PBEsol gives CsClF6 (space group R-3m, #166) a c33 of 14.99 GPa, a c44 of 2.91 GPa, a ν_VRH of 0.357, a vL (polycrystal) of 2.155 km/s, a shear sound speed (polycrystalline) of 1.017 km/s and a θD^el of 129.9 K.
rVV10 predicts that Ni2PTe2 (space group P63/mmc, #194) has a c33 of 37.24 GPa, a c44 of 5.23 GPa and a ν_VRH of 0.410.
BLYP gives Ag2ZnBr4 (space group P-42m, #111) a c33 of 22.69 GPa, a c44 of 8.29 GPa, a highest phonon frequency at q = 0 for the cell used in the calculation of 189.4 cm^-1, a ν_VRH of 0.386, a vL (polycrystal) of 2.361 km/s and a shear sound speed (polycrystalline) of 1.018 km/s.
PBEsol predicts that K2CuIrH6 (space group P-3m1, #164) has a c33 of 167.5 GPa, a c44 of 3.00 GPa and a ν_VRH of 0.296.
HSE06 predicts that CaInGe (space group P63/mmc, #194) has a c33 of 49.99 GPa, a c44 of 35.09 GPa and a ν_VRH of 0.252.
PBEsol gives YNi2Ge (space group P63/mmc, #194) a c33 of 98.67 GPa, a c44 of 42.18 GPa, a ν_VRH of 0.290, a vL (polycrystal) of 4.842 km/s, a shear sound speed (polycrystalline) of 2.635 km/s and a θD^el of 348.8 K.
r2SCAN gives Cs2RbAg3As2 (space group R-3m, #166) a c33 of 41.41 GPa, a c44 of 6.96 GPa, an energy relative to the composition-weighted average of Cs3Ag3As2 and Rb3Ag3As2 in their R-3m forms of 23.49 meV/atom, a ν_VRH of 0.370, a vL (polycrystal) of 2.374 km/s and a shear sound speed (polycrystalline) of 1.077 km/s.
PBEsol predicts that Pd6Ga8Al (space group R-3) has a c33 of 234.1 GPa, a c44 of 34.06 GPa, a ν_VRH of 0.347, a vL (polycrystal) of 4.610 km/s, a shear sound speed (polycrystalline) of 2.231 km/s and a θD^el of 296.4 K.
PBEsol predicts that Sc3Ru2Co (space group P4/mmm, #123) has a c33 of 255.5 GPa, a c44 of 52.05 GPa, a ν_VRH of 0.312, a vL (polycrystal) of 5.713 km/s, a shear sound speed (polycrystalline) of 2.988 km/s and a θD^el of 399.7 K.
PBEsol predicts that Y3PtAl3Ge2 (space group P-62m, #189) has a c33 of 196.6 GPa, a c44 of 94.64 GPa, a ν_VRH of 0.242, a vL (polycrystal) of 5.277 km/s, a shear sound speed (polycrystalline) of 3.077 km/s and a θD^el of 378.8 K.
PBEsol predicts that CsCdBiBr6 (space group P312, #149) has a c33 of 10.96 GPa, a c44 of 4.82 GPa, a ν_VRH of 0.346, a vL (polycrystal) of 2.009 km/s, a shear sound speed (polycrystalline) of 0.976 km/s and a θD^el of 95.00 K.
r2SCAN gives Sc2Co2GeSi (space group P4mm) a c33 of 193.6 GPa, a c44 of 63.60 GPa, a ν_VRH of 0.243, a vL (polycrystal) of 6.402 km/s, a shear sound speed (polycrystalline) of 3.731 km/s and a θD^el of 495.4 K.